Calculated properties

GaN, Mg interstitial migration, path: the lowest for long-range travel, charge +2; HSE06 (remark: not checked against measurements); migration barrier: 2.10 eV
the aqueous cleavage of the Si-C bond of Si(OH)3-CH2SiH3 (a cluster model of SiC or SiCO) by HF, 1 further explicit water, etchant at 1 mol/L, dissociative path; r2SCAN-D4/SMD//B3LYP-D4 (remark: this method missed its lab check); G_rel of the reactant complex (RC) at 25 °C, with the infinitely separated reactants set to zero: 15.2 kJ/mol; Gibbs energy of the first transition state relative to the separated reactants (Si-C breaks and 2 H transfers, 25 °C): 144.1 kJ/mol; ΔG(intermediate) vs. separated reactants (bond broken, site left vacant, 25 °C): 104.2 kJ/mol; free energy of the second transition state (Si-F bond formation with 2 hydrogen transfers) with respect to the isolated reactants at 25 °C: 133.3 kJ/mol; product-complex free energy at 25 °C, referenced to the free reactants: -85.5 kJ/mol
two-atom system of uncharged Br and I in free space, head-on impact, CM-frame energies, lowest electronic state obtained; scalar-relativistic Hartree-Fock (remark: not checked against measurements); minimum approach distance at an energy of 1 eV: 2.096 Å; minimum approach distance at an energy of 3 eV: 1.976 Å; minimum approach distance at an energy of 10 eV: 1.769 Å; minimum approach distance at an energy of 30 eV: 1.525 Å; minimum approach distance at an energy of 100 eV: 1.218 Å; minimum approach distance at an energy of 300 eV: 0.940 Å
IrCl3 adsorbed on Ir(111); RPBE//rev-vdW-DF2 (remark: the same calculation in rev-vdW-DF2 missed its lab check on binding energies); ΔG_ads (harmonic approximation, 200 °C, 10 Pa): -1.57 eV; ΔG_ads (harmonic approximation, 300 °C, 10 Pa): -1.28 eV; ΔG_ads (harmonic approximation, 400 °C, 10 Pa): -0.99 eV